Calculated properties

| Formula | Symmetry | Case | Functional | Remark | Result |
|---|---|---|---|---|---|
| YPd2In2 | P21/m, #11 | (111) face | r²SCAN | - | work function 3.88 eV |
| Sc3AlC4 | Immm, #71 | - | PBEsol | - | bulk modulus 174 GPa |
| Hf3Ni4Ge4 | Immm, #71 | (001) face, slab: large | r²SCAN | - | adsorption energy of CO by r2SCAN -2.63 eV |
| zinc oxysulfate (Zn3O(SO4)2) | Cmcm, #63 | - | HSE06 | - | electronic permittivity 2.66; lowest optical vibration at Γ 17 cm⁻¹; highest vibration at Γ, with the longitudinal shift 1325 cm⁻¹ |
| Ni5Be4Zn | P4/mmm, #123 | - | r²SCAN | - | magnetic moment 0.00 μB/atom |
| Zn2Fe(PO4)2 | P-3 | - | r²SCAN+U | - | bulk modulus 120 GPa |
| YB2C2 | P4/mbm, #127 | (001) face | r²SCAN | on (001), next to Y | energy of H2's fragments side by side in r2SCAN -2.95 eV |
| chalcopyrite lithium indium telluride | - | neutral indium vacancy | r²SCAN+rVV10 | - | change of the net moment by a vacancy 1 μB |
| Mn3Pd7 | C2/m, #12 | (11-2) face | RPBE | on (11−2), next to Mn and Pd | energy of O2's fragments side by side in RPBE -2.06 eV |
| HfTaN | P3m1, #156 | - | r²SCAN | - | shear modulus 137 GPa; Young's modulus 346 GPa |
| Ta2V3Si | P63/mmc | - | r²SCAN | - | bulk modulus 206 GPa |
| ZnCoSi2O6 | C2/c, #15 | - | HSE06 | - | calculated least direct gap 4.71 eV; density 4.10 g/cm³; energy above competing phases 26 meV/atom |
| HoGa3 | P63/mmc, #194 | (0001) face | r²SCAN | - | surface energy 1.00 J/m2 |
| TmNiSi2 | Cmcm | (111) surface, no spin | r²SCAN | - | work function 4.31 eV |
| Ti8C5 | R-3m, #166 | (01-12) face | RPA, on RPBE's structures | - | adsorption energy of CO in the RPA -3.85 eV |
| RuNbO4 | Cmmm, #65 | - | r²SCAN | - | density 6.33 g/cm³; energy above competing phases 97 meV/atom; cohesive energy 6.05 eV/atom; states at Fermi level 0.30 per eV per atom |